{"formula": "TaLaBa2O6", "sg": "C2/m", "case": "(010) face, slab thickness = 9.2 Å", "xc": "HSE06@PBE", "electron affinity (EA) [eV]": 2.61}
{"formula": "PdNi", "sg": "R-3m", "case": "(10-10) surface, 5.4 Å film", "xc": "LDA", "electron work function [eV]": 4.98}
{"formula": "ordered Ge0.25Si0.75", "sg": "Imm2", "case": "(010) face, H-capped slab of thickness 19.2 Å", "xc": "revPBE", "electron affinity (EA) [eV]": 3.76}
{"formula": "alpha-tin(II) oxide", "case": "isolated sheet, 4-layer", "xc": "LDA", "cleaving energy [J m⁻²]": 0.58}
{"formula": "ordered Cs0.5Rb0.5I", "sg": "R-3m", "case": "(11-20) face, slab thickness = 13.5 Å", "xc": "HSE06@PBE", "calculated band gap E_g [eV]": 4.26}
{"formula": "TiSSe", "sg": "P3m1", "case": "sheet, 3 layers", "xc": "PBE+D3(BJ)", "remark": "doubtful", "electron work function [eV]": 5.51}
{"formula": "delta′-niobium(III) nitride", "case": "(11-20) face, slab thickness = 7.4 Å", "xc": "GGA-PBE", "average DOS within approximately ±0.2 eV of the Fermi level [states/eV per atom]": 0.525}
{"formula": "ZnPd2", "sg": "Pnma", "case": "Pd_Zn×, 24-site supercell", "xc": "GGA-PBEsol", "remark": "doubtful", "average DOS within approximately ±0.4 eV of the Fermi level [states/eV per atom]": 0.487}
{"formula": "gold", "case": "(110) slab, ~9 Å thick, outermost Au replaced by Ni", "xc": "LDA", "average DOS within approximately ±0.2 eV of the Fermi level [states/eV per atom]": 1.215, "electron spin polarization in an energy window around E_F [%]": -60.59, "maximum atom-resolved spin moment [μB]": 0.487}
{"formula": "CuAgCo", "sg": "I4mm", "case": "(110) face, slab thickness = 5.5 Å", "xc": "LDA", "magnetic moment [μB per atom]": 0.53}
{"formula": "Cu2Ni2Ru", "sg": "C2/m", "case": "(001) face, slab thickness = 8.1 Å", "xc": "GGA-PBEsol", "⟨d_NN⟩ [Å]": 2.444, "extent of the slab's atomic coordinates along the surface normal [Å]": 7.148, "min. internuclear distance [Å]": 2.424}
{"formula": "Hf2CoNi3Si4", "sg": "C222", "xc": "SevenNet-l3i5 (machine-learned potential)", "mean atomic volume [Å^3/atom]": 13.6}